DFT results

According to ωB97X-D3(BJ), gaseous SiH2ClBr (name: bromochlorosilane) has a H–Si–H angle of 113 deg.